crystal; system; functional; remark; equilibrium defect charge at EF − EV = 0, referenced to the 4H-SiC valence band [e]; equilibrium charge state at EF = EC in 4H-SiC [e]
C on Si's site with added F near the interface of nitrided SiO2 on the polar faces of 4H-SiC; 0.7 Å into the 4H-SiC from interface 1, the Si face, (0001), of 4H-SiC against nitrided SiO2; hybrid DFT (HSE06); "one site in one model; shallow levels aren't counted"; 1; -1